DFT results

hexagonal Cu₄Si₂Ti₃ [P6̄2m, No. 189] | HISS | density of states within about 0.2 eV of the Fermi energy: 0.321 states/eV per atom
orthorhombic Ga₂YZn₄ [Cmmm, No. 65], (110) facet, 3.9 Å thick film | PBEsol | density of states within about 0.2 eV of the Fermi energy: 0.607 states/eV per atom
tetragonal Al₄Ge₂La₂Ni [I4/mmm, No. 139], (100) facet, 8.5 Å thick film | r2SCAN | density of states within about 0.2 eV of the Fermi energy: 0.457 states/eV per atom
CoIr₃, (100)-oriented film, thickness of about 8 Å, with substitution of the outermost Co by Rh | PBEsol | density of states within about 0.2 eV of the Fermi energy: 1.518 states/eV per atom | spin polarization near EF: -8.98 % | maximum local spin moment: 1.215 μ_B